{"formula": "Mg12S10TeSe", "sg": "C2, no. 5", "xc": "LDA", "remark": "doubtful: it includes the strain energy of another functional's geometry", "energy of mixing from Mg6S5Se and Mg6S5Te in the C222 structure [meV/atom]": 0.884}